First-principles data

AlBrI2 (P-1) (at 4 GPa) was studied in PBEsol+D3(BJ), where its calculated E_gap equals 2.46 eV. Within r²SCAN0, HfSn2PtSe8 (P3m1) is found to have a calculated E_gap of 1.49 eV. Bi3InS6 (Cmc21) was studied in HSE, where its calculated E_gap equals 2.24 eV. Mg5ZnSe3Te3 (P3m1) (+1.5% biaxial strain in the (11-20) plane, other dimensions held) was studied in TPSSh, where its calculated E_gap equals 2.35 eV.